Computed values

RPBE//rev-vdW-DF2 predicts that the reaction N2O* → NO* + N* on Ir(111) precovered with 7.8 Cl per nm² (1.03 nm² cell) (remark: the layer rearranges into a higher form than its reference, and a lower one may exist; the search may have missed a lower arrangement of the layer; an earlier saddle may be higher) has a reverse barrier height, Eb,rev, from products at infinite separation on the surface of 1.15 eV. rev-vdW-DF2 predicts that the CH3OH* → CH3* + OH* step on acac-precovered Mo(110) (2.3 acac nm⁻²) (1.75 nm² cell, acac: acetylacetonate) (remark: this method missed its lab check on clean surfaces' barriers; the layer rearranges into a lower form than its reference; the layer has a lower arrangement that the search missed; the barrier may be too low, as DFT didn't follow the whole path) has a reverse barrier height, Eb,rev, from products at infinite separation on the surface of 2.89 eV. RPBE//rev-vdW-DF2 predicts that cleavage of SiH3Cl* into SiH3* + Cl* on a tetragonal WSi2(112) slab terminated by Si and pre-covered by 4.0 N(CH3)2 per nm² (slab area 1.24 × 10⁻¹⁴ cm² per cell) (remark: the barrier may be too high, as the path starts above the reactants' lowest state) has a reverse barrier height, Eb,rev, from products at infinite separation on the surface of 2.57 eV, a saddle-point energy with respect to the gaseous reactant of 2.73 eV and a TS energy shift, covered minus clean surface, gas-referenced of 2.13 eV. r2SCAN+rVV10//rev-vdW-DF2 predicts that the dissociation of adsorbed Si3H8 into adsorbed SiH3SiH2 and SiH3 on the Co/Si-terminated CoSi(100) surface bearing 3.4 CO per nm² (slab area 1.17 × 10⁻¹⁴ cm² per cell) (remark: the same calculation in rev-vdW-DF2 missed its lab check on clean surfaces' barriers; the barrier may be too low, as DFT didn't follow the whole path; the slab's lower magnetic state isn't used) has a reverse barrier height, Eb,rev, from products at infinite separation on the surface of 2.52 eV, a saddle-point energy with respect to the gaseous reactant of -2.12 eV and a TS energy shift, covered minus clean surface, gas-referenced of 1.40 eV.